{"compound": "glassy Ga2O3", "system": "O atom (bonded to 3 Ga; 2.91 Å from the defect) at an O vacancy holding one H (charge +1; as H on metal; the missing O was bonded to 3 Ga; nearest metals Ga at 2.0 Å, Ga at 2.0 Å, Ga at 2.2 Å, Ga at 3.1 Å and Ga at 3.3 Å)", "method": "HSE06 on r2SCAN geometries", "remark": "such values missed their lab check; a learned potential made the glass", "¹⁷O quadrupole coupling constant (C_Q) [MHz]": 4.66}
{"compound": "amorphous Ga-Zn-O with Ga:Zn = 1:2", "system": "O atom (bonded to 2 Ga and 1 Zn at 1.80 to 2.07 Å), defect-free quenched configuration #3", "method": "HSE06 on r2SCAN geometries", "remark": "such values missed their lab check; a learned potential made the glass", "¹⁷O quadrupole coupling constant (C_Q) [MHz]": 4.95}
{"compound": "amorphous Ga-Zn-O with Ga:Zn = 5:1", "system": "O atom (bonded to 2 Ga and 1 Zn; 3.90 Å from the defect) at an O vacancy holding two H (charge +2; as one H on metal and a hydroxyl; the missing O was bonded to 2 Ga and 1 Zn; nearest metals Ga at 1.8 Å, Ga at 2.1 Å, Zn at 2.5 Å, Ga at 2.9 Å and Ga at 3.1 Å)", "method": "LAK on r2SCAN geometries", "remark": "such values missed their lab check; a learned potential made the glass", "¹⁷O quadrupole coupling constant (C_Q) [MHz]": 5.11}
{"compound": "a-InGaZnO (In:Ga:Zn = 1:4:1)", "system": "O atom (bonded to 2 Ga and 1 Zn at 1.83 to 1.99 Å) (the higher in coupling of 2 such), defect-free quenched configuration #7", "method": "r2SCAN", "remark": "such values missed their lab check; a learned potential made the glass", "¹⁷O quadrupole coupling constant (C_Q) [MHz]": 6.29, "quadrupole asymmetry parameter η": 0.60}
{"compound": "amorphous In-Ga-O with In:Ga = 2:1", "system": "O atom (bonded to 4 In; 2.87 Å from the defect) at an O vacancy (charge 0; the missing O was bonded to 4 In; nearest metals In at 1.6 Å, In at 2.2 Å, In at 2.2 Å, In at 2.6 Å and In at 3.6 Å)", "method": "HSE06 on r2SCAN geometries", "remark": "such values missed their lab check; a learned potential made the glass", "¹⁷O quadrupole coupling constant (C_Q) [MHz]": 2.87}
{"compound": "a-InGaZnO (In:Ga:Zn = 2:3:1)", "system": "O atom (bonded to 2 In and 1 Zn; to 2 In, 1 Ga and 1 Zn without the defect; 2.78 Å from the defect) at interstitial H (charge -1; as a hydroxyl; nearest metals In at 2.6 Å, Ga at 2.6 Å, In at 2.7 Å, Ga at 2.8 Å and In at 2.8 Å)", "method": "LAK on r2SCAN geometries", "remark": "such values missed their lab check; a learned potential made the glass; metals trap two of the electrons, and in HSE06 such forms are almost never as stable as charge +1; includes a lasting rearrangement of the glass", "¹⁷O quadrupole coupling constant (C_Q) [MHz]": 4.01}
{"compound": "amorphous In-Ga-O with In:Ga = 1:5", "system": "O atom (bonded to 3 Ga; 3.74 Å from the defect) at interstitial H (charge +1; as a hydroxyl; nearest metals Ga at 2.3 Å, Ga at 2.5 Å, Ga at 2.6 Å, Ga at 2.7 Å and Ga at 2.9 Å)", "method": "HSE06 on r2SCAN geometries", "remark": "such values missed their lab check; a learned potential made the glass", "¹⁷O quadrupole coupling constant (C_Q) [MHz]": 3.22}
{"compound": "amorphous Ga-Zn-O with Ga:Zn = 1:5", "system": "O atom (bonded to 4 Zn; 3.07 Å from the defect) at interstitial H (charge -1; as a hydroxyl; nearest metals Zn at 2.2 Å, Zn at 2.4 Å, Zn at 2.4 Å, Zn at 2.4 Å and Zn at 2.8 Å)", "method": "LAK on r2SCAN geometries", "remark": "such values missed their lab check; a learned potential made the glass; it may ionize in a larger cell; metals trap two of the electrons, and in HSE06 such forms are almost never as stable as charge +1; includes a lasting rearrangement of the glass", "¹⁷O quadrupole coupling constant (C_Q) [MHz]": -2.90}
{"compound": "amorphous In-Zn-O with In:Zn = 1:2", "system": "O atom (bonded to 2 In and 2 Zn; 2.86 Å from the defect) at an O vacancy holding one H (charge +1; as H on metal; the missing O was bonded to 2 In and 2 Zn; nearest metals Zn at 1.9 Å, In at 2.0 Å, Zn at 2.3 Å, In at 2.4 Å and Zn at 3.3 Å)", "method": "r2SCAN", "remark": "such values missed their lab check; a learned potential made the glass; the sign means little, as η is near 1", "¹⁷O quadrupole coupling constant (C_Q) [MHz]": 2.14, "quadrupole asymmetry parameter η": 0.98}
{"compound": "amorphous In-Ga-O with In:Ga = 3:1", "system": "O atom (bonded to 2 In and 1 Ga; 2.52 Å from the defect) at interstitial H (charge -1; as a hydroxyl; nearest metals Ga at 2.3 Å, In at 2.4 Å, Ga at 2.6 Å, In at 2.6 Å and In at 3.4 Å)", "method": "HSE06 on r2SCAN geometries", "remark": "such values missed their lab check; a learned potential made the glass; it may ionize in a larger cell; metals trap two of the electrons, and in HSE06 such forms are almost never as stable as charge +1", "¹⁷O quadrupole coupling constant (C_Q) [MHz]": 6.02}
{"compound": "amorphous In-Zn oxide (In:Zn = 5:1)", "system": "O atom (of a hydroxyl; neighbours In at 2.22 Å (which has 5 O), In at 2.26 Å (5 O), In at 2.27 Å (6 O); H at 1.002 Å; 1.0 Å from the defect) at interstitial H (charge +1; as a hydroxyl; nearest metals In at 2.5 Å, In at 2.6 Å, In at 2.7 Å, In at 2.8 Å and Zn at 2.9 Å)", "method": "HSE06 on r2SCAN geometries", "remark": "such values missed their lab check; a learned potential made the glass", "¹⁷O quadrupole coupling constant (C_Q) [MHz]": -4.10, "quadrupole asymmetry parameter η": 0.74}
{"compound": "amorphous Ga-Zn-O with Ga:Zn = 2:1", "system": "O atom (bonded to 3 Ga; to 2 Ga and 1 Zn without the defect; 2.86 Å from the defect) at an O vacancy (charge 0; the missing O was bonded to 3 Ga; nearest metals Ga at 1.4 Å, Ga at 1.9 Å, Ga at 2.7 Å, Zn at 3.2 Å and Ga at 3.5 Å)", "method": "LAK on r2SCAN geometries", "remark": "such values missed their lab check; a learned potential made the glass", "¹⁷O quadrupole coupling constant (C_Q) [MHz]": 4.88}
{"compound": "a-InGaZnO (In:Ga:Zn = 3:2:1)", "system": "O atom (bonded to 3 In; 3.93 Å from the defect) at an O vacancy with one H 2.0 Å away (charge -1; as H on metal; the missing O was bonded to 3 In and 1 Ga; the metals nearest to the vacant site are Ga at 1.8 Å, In at 1.8 Å, In at 2.2 Å, In at 2.4 Å and Ga at 3.8 Å)", "method": "HSE06 on r2SCAN geometries", "remark": "such values missed their lab check; a learned potential made the glass; it may ionize in a larger cell; metals trap two of the electrons, and in HSE06 such forms are almost never as stable as charge +1", "¹⁷O quadrupole coupling constant (C_Q) [MHz]": 5.53}
{"compound": "amorphous In-Ga-O with In:Ga = 1:2", "system": "O atom (bonded to 3 In and 1 Ga; to 2 In and 2 Ga without the defect; 3.55 Å from the defect) at an O vacancy (charge 0; the missing O was bonded to 3 Ga; nearest metals Ga at 1.6 Å, Ga at 2.0 Å, Ga at 2.1 Å, In at 3.3 Å and Ga at 3.4 Å)", "method": "HSE06 on r2SCAN geometries", "remark": "such values missed their lab check; a learned potential made the glass; includes a lasting rearrangement of the glass", "¹⁷O quadrupole coupling constant (C_Q) [MHz]": 2.66}
{"compound": "amorphous In-Zn oxide (In:Zn = 1:3)", "system": "O atom (bonded to 1 In and 3 Zn; 3.48 Å from the defect) at an O vacancy holding one H (charge -1; as H on metal; the missing O was bonded to 3 In and 1 Zn; nearest metals In at 1.6 Å, In at 2.0 Å, Zn at 2.3 Å, In at 2.7 Å and In at 3.6 Å)", "method": "LAK on r2SCAN geometries", "remark": "such values missed their lab check; a learned potential made the glass; it may ionize in a larger cell; metals trap two of the electrons, and in HSE06 such forms are almost never as stable as charge +1", "¹⁷O quadrupole coupling constant (C_Q) [MHz]": 3.71}
{"compound": "a-InGaZnO (In:Ga:Zn = 1:1:2)", "system": "O atom (bonded to 2 In and 2 Zn; 3.26 Å from the defect) at interstitial H (charge +1; as a hydroxyl; nearest metals Zn at 2.5 Å, Zn at 2.5 Å, In at 2.7 Å, In at 2.7 Å and In at 2.7 Å)", "method": "LAK on r2SCAN geometries", "remark": "such values missed their lab check; a learned potential made the glass; includes a lasting rearrangement of the glass", "¹⁷O quadrupole coupling constant (C_Q) [MHz]": 2.37}
{"compound": "amorphous InGaZnO4 generated with a cooling rate of 3 K/ps", "system": "O atom (neighbours Ga at 1.77 Å (which has 3 O), Ga at 1.83 Å (4 O), Zn at 2.08 Å (5 O); 3.12 Å from the defect) at an O vacancy (charge +2; the missing O was bonded to 1 In, 1 Ga and 1 Zn; nearest metals In at 2.1 Å, Ga at 2.4 Å, Zn at 2.7 Å, Ga at 3.6 Å and Ga at 3.7 Å)", "method": "HSE06 on r2SCAN geometries", "remark": "such values missed their lab check; a learned potential made the glass; includes a lasting rearrangement of the glass", "¹⁷O quadrupole coupling constant (C_Q) [MHz]": 6.15, "quadrupole asymmetry parameter η": 0.65}
{"compound": "amorphous In-Zn oxide (In:Zn = 1:1)", "system": "O atom (bonded to 1 In and 3 Zn; 1.83 Å from the defect) at interstitial H (charge +1; as a hydroxyl; nearest metals Zn at 2.5 Å, Zn at 2.6 Å, Zn at 2.6 Å, In at 2.6 Å and In at 2.8 Å)", "method": "HSE06 on r2SCAN geometries", "remark": "such values missed their lab check; a learned potential made the glass", "¹⁷O quadrupole coupling constant (C_Q) [MHz]": -3.26}
{"compound": "a-InGaZnO (In:Ga:Zn = 3:1:1)", "system": "O atom (bonded to 2 In, 1 Ga and 1 Zn; 2.64 Å from the defect) at an O vacancy with one H 2.9 Å away (charge -1; as H on metal; the missing O was bonded to 2 In, 1 Ga and 1 Zn; the metals nearest to the vacant site are In at 1.4 Å, Ga at 1.7 Å, In at 2.5 Å, Zn at 2.5 Å and In at 3.6 Å)", "method": "LAK on r2SCAN geometries", "remark": "such values missed their lab check; a learned potential made the glass; metals trap two of the electrons, and in HSE06 such forms are almost never as stable as charge +1", "¹⁷O quadrupole coupling constant (C_Q) [MHz]": -2.83}
{"compound": "amorphous In-Zn-O with In:Zn = 1:5", "system": "O atom (bonded to 1 In and 2 Zn; 3.53 Å from the defect) at an O vacancy (charge +2; the missing O was bonded to 1 In and 3 Zn; nearest metals Zn at 1.7 Å, Zn at 1.9 Å, Zn at 2.5 Å, In at 2.7 Å and Zn at 3.3 Å)", "method": "r2SCAN", "remark": "such values missed their lab check; a learned potential made the glass; includes a lasting rearrangement of the glass", "¹⁷O quadrupole coupling constant (C_Q) [MHz]": -2.99, "quadrupole asymmetry parameter η": 0.45}
{"compound": "glassy In2O3", "system": "O atom (bonded to 3 In; 3.32 Å from the defect) at interstitial H (charge -1; as H on metal; nearest metals In at 1.7 Å, In at 2.2 Å, In at 2.6 Å, In at 2.8 Å and In at 2.9 Å)", "method": "HSE06 on r2SCAN geometries", "remark": "such values missed their lab check; a learned potential made the glass; usually not the lowest form at this charge", "¹⁷O quadrupole coupling constant (C_Q) [MHz]": 4.53}
{"compound": "a-InGaZnO (In:Ga:Zn = 10:1:1)", "system": "O atom (bonded to 3 In; 3.15 Å from the defect) at an O vacancy (charge +2; the missing O was bonded to 3 In and 1 Ga; nearest metals Ga at 2.0 Å, In at 2.3 Å, In at 2.4 Å, In at 2.9 Å and In at 3.5 Å)", "method": "HSE06 on r2SCAN geometries", "remark": "such values missed their lab check; a learned potential made the glass; includes a lasting rearrangement of the glass", "¹⁷O quadrupole coupling constant (C_Q) [MHz]": 5.65}
{"compound": "amorphous In-Zn oxide (In:Zn = 2:1)", "system": "O atom (bonded to 2 In and 2 Zn; 3.34 Å from the defect) at an O vacancy (charge 0; the missing O was bonded to 3 In and 1 Zn; nearest metals In at 1.7 Å, In at 2.2 Å, Zn at 2.3 Å, In at 2.7 Å and Zn at 3.4 Å)", "method": "HSE06 on r2SCAN geometries", "remark": "such values missed their lab check; a learned potential made the glass; it may ionize in a larger cell", "¹⁷O quadrupole coupling constant (C_Q) [MHz]": 2.22}
{"compound": "a-InGaZnO (In:Ga:Zn = 1:2:1)", "system": "O atom (bonded to 3 Ga; 2.76 Å from the defect) at an O vacancy holding one H (charge +1; as H on metal; the missing O was bonded to 2 Ga and 1 Zn; nearest metals Ga at 1.6 Å, Zn at 2.6 Å, Ga at 2.7 Å, Ga at 2.9 Å and Ga at 3.1 Å)", "method": "LAK on r2SCAN geometries", "remark": "such values missed their lab check; a learned potential made the glass", "¹⁷O quadrupole coupling constant (C_Q) [MHz]": 5.47}
{"compound": "amorphous Ga-Zn-O with Ga:Zn = 1:1", "system": "O atom (bonded to 2 Ga and 2 Zn; to 2 Ga and 1 Zn without the defect; 2.49 Å from the defect) at an O vacancy holding one H (charge -1; as H on metal; the missing O was bonded to 2 Ga and 1 Zn; nearest metals Zn at 1.7 Å, Ga at 1.9 Å, Zn at 2.5 Å, Zn at 3.0 Å and Ga at 3.1 Å)", "method": "HSE06 on r2SCAN geometries", "remark": "such values missed their lab check; a learned potential made the glass; metals trap two of the electrons; includes a lasting rearrangement of the glass", "¹⁷O quadrupole coupling constant (C_Q) [MHz]": 1.86}